Simulation summary

Compound  System  Functional  Remark  O 1s BE (vs. E_vac of the adsorbate-free surface, one-point calibration to experiment) [eV]  O 1s BE shift from the substrate signal [eV]
amorphous SiO2 with 4.1 OH per nm²  surface O atom (bonded to Si; accepting an H bond from N, accepting an H bond from O; 0.4 Å below the adsorbate-free surface's top heavy atom) beside reacted Zr(NEtMe)4 (turned into C12H34N4Zr (with H2 from the slab, on O)), coverage 0.69 per nm²  HSE06 ΔSCF on r²SCAN+rVV10 geometries  its lab check passed, but had no case like this; one small patch, and a learned potential made the glass; the surface is metastable, as it has a lower form; other products may be lower  535.39  -2.78
clean (001)-oriented monoclinic HfO₂ surface  O atom (bonded to Mo) of intact adsorbed MoO2Cl2, adsorbate coverage of 0.95 per nm²  HSE06 ΔSCF on r²SCAN+rVV10 geometries  its lab check passed, but had no case like this; the surface is metastable, as it has a lower form; partly dissociated, with a bond stretched by over 18%; at best metastable, as a reacted form is lower; a bond of the surface opens  536.48  0.44
hydroxylated α-Al₂O₃(0001) (15.3 bridging OH/nm²)  surface O atom (bonded to H and 2 Al, and to Hf of the adsorbate; donating 2 H bonds to O; level with the adsorbate-free surface's top heavy atom) beside the adsorbed product of the step O-H* + HfBr4 → O-HfBr3* + HBr, adsorbate coverage of 0.73 per nm²  HSE06 ΔSCF on r²SCAN+rVV10 geometries  its lab check passed, but had no case like this; the product may have lower forms  536.25  2.10